r2SCAN predicts that Sc₄CoIn₃ [P4/mmm] has a saturation magnetisation μ_0M_s of 0.023 T and a spin polarisation at the Fermi level of -15 %. r2SCAN gives BaScV₂O₈ [P-3m1] a saturation magnetisation μ_0M_s of 0.059 T and a spin polarisation at the Fermi level of -100 %. r2SCAN gives Ba₂Zn₂Si [C2/m] a saturation magnetisation μ_0M_s of 0.013 T and a spin polarisation at the Fermi level of -13 %. r2SCAN gives BaInTeO₆ [P312] a saturation magnetisation μ_0M_s of 0.079 T and a spin polarisation at the Fermi level of -100 %. r2SCAN predicts that YTa2Co9 [R-3m] has a saturation magnetisation μ_0M_s of 1.02 T and a spin polarisation at the Fermi level of -45 %. r2SCAN predicts that Cs₂LiCdF₆ [Fm-3m] has a saturation magnetisation μ_0M_s of 0.071 T and a spin polarisation at the Fermi level of -100 %. r2SCAN predicts that Li3MnPu2Se6 [C2/m] has a saturation magnetisation μ_0M_s of 0.60 T and a spin polarisation at the Fermi level of 100 %. r2SCAN predicts that Bi₆Cr₅Se₁₆ [P-1] has a saturation magnetisation μ_0M_s of 0.26 T and a spin polarisation at the Fermi level of 16 %. r2SCAN gives Ba₆PdAg [R-3] a saturation magnetisation μ_0M_s of 0.009 T. r2SCAN gives Ag₃RhCl₂F₆ [C2/m] a saturation magnetisation μ_0M_s of 0.097 T and a spin polarisation at the Fermi level of -48 %. r2SCAN+rVV10 predicts that CrAsSe₃ [Pnma] has a saturation magnetisation μ_0M_s of 0.31 T. r2SCAN predicts that Ba₃Pd₂ [R-3c] has a saturation magnetisation μ_0M_s of 0.011 T and a spin polarisation at the Fermi level of -37 %. r2SCAN+rVV10 predicts that Np(HF₂)F₄ [C2/m] has a saturation magnetisation μ_0M_s of 0.22 T. r2SCAN gives Li2CeHfSe4 [P2/m] a saturation magnetisation μ_0M_s of 0.078 T and a spin polarisation at the Fermi level of 26 %. r2SCAN predicts that Ni5RhCu2 [Immm] has a saturation magnetisation μ_0M_s of 0.51 T and a spin polarisation at the Fermi level of -63 %. r2SCAN gives GdPt₂Sn [P6₃/mmc] a saturation magnetisation μ_0M_s of 1.02 T and a spin polarisation at the Fermi level of -5 %. r2SCAN predicts that Ca₂Ni₃Pt [R-3m] has a saturation magnetisation μ_0M_s of 0.092 T and a spin polarisation at the Fermi level of -10 %. r2SCAN gives HfCo₆Zn₆ [Immm] a saturation magnetisation μ_0M_s of 0.65 T and a spin polarisation at the Fermi level of 24 %. r2SCAN predicts that Ni9In2Sn [P4/mmm] has a saturation magnetisation μ_0M_s of 0.16 T and a spin polarisation at the Fermi level of -69 %. r2SCAN predicts that Na3NpF7 [Cm] has a saturation magnetisation μ_0M_s of 0.21 T. r2SCAN+rVV10 gives K₂PaU₂S₆ [C2/m] a saturation magnetisation μ_0M_s of 0.26 T. r2SCAN gives Hf2Fe5SiB2 [P4/mbm] a saturation magnetisation μ_0M_s of 0.26 T and a spin polarisation at the Fermi level of -48 %. r2SCAN predicts that ZrTiMn [Imma] has a saturation magnetisation μ_0M_s of 0.21 T and a spin polarisation at the Fermi level of -36 %. r2SCAN+U gives PbMgCoF₆ [P-31c] a saturation magnetisation μ_0M_s of 0.27 T. r2SCAN gives RbCrP₂O₅S₂ [C2] a saturation magnetisation μ_0M_s of 0.17 T. r2SCAN gives Sr8La [I4/mmm] a saturation magnetisation μ_0M_s of 0.015 T and a spin polarisation at the Fermi level of 12 %. r2SCAN gives Ti6In2C [Fm-3m] a saturation magnetisation μ_0M_s of 0.42 T and a spin polarisation at the Fermi level of 2 %. r2SCAN+rVV10 predicts that Pu3I3Cl5 [Amm2] has a saturation magnetisation μ_0M_s of 0.15 T and a spin polarisation at the Fermi level of 32 %. r2SCAN gives CoSi64 [R-3m] a saturation magnetisation μ_0M_s of 0.009 T. r2SCAN gives Ba₅Os₃O₁₅Cl [P6₃cm] a saturation magnetisation μ_0M_s of 0.086 T. r2SCAN predicts that Ba₂Co₁₂Si₇ [P-6] has a saturation magnetisation μ_0M_s of 0.32 T and a spin polarisation at the Fermi level of 10 %. r2SCAN predicts that NiPd2 [I4/mmm] has a saturation magnetisation μ_0M_s of 0.46 T and a spin polarisation at the Fermi level of -73 %.